Calculations on Th3IrGa2Al3 (space group P-62m) with phonons alone in r²SCAN, at 300 K yield a r2SCAN electron mean free path at room temperature of 7.4 nm.
With phonons alone in r²SCAN, at 300 K, we obtain for Hf3HgB4 (space group Pmmm) a r2SCAN electron mean free path at room temperature of 23.7 nm.
With phonons alone in r²SCAN, at 300 K, we obtain for GaZnPt6 (space group Fm-3m) a r2SCAN electron mean free path at room temperature of 3.4 nm.
Calculations on SnHf2B2 (space group P6_3/mmc) with phonons alone in r²SCAN, at 300 K yield a r2SCAN electron mean free path at room temperature of 21.2 nm.